Calculated properties

According to r²SCAN+rVV10, ordered Hg₀.₅Cd₀.₅S (P3m1) has a calculated band gap volume deformation potential of -1.77 eV, a pressure coefficient of the energy gap (dE_g/dp) of 28.5 meV per GPa and a calculated derivative of the smallest direct bandgap with respect to ln V of -1.77 eV.

According to DFT-PBEsol, Mn₄TiS₈ (C2/m) has a heat of formation of -0.78 eV/atom.

At the DFT (r2SCAN) level, CuMgNi₃O₅ (C2) shows a ρ_calc of 6.20 g/cm^3, an energy relative to competing phases of 39 meV per atom and an E_coh per atom of 4.80 eV/atom.

According to DFT (r2SCAN), Rb6V11O28 (P1) has a ρ_calc of 3.62 g/cm^3, an energy relative to competing phases of 37 meV per atom and an E_coh per atom of 5.57 eV/atom.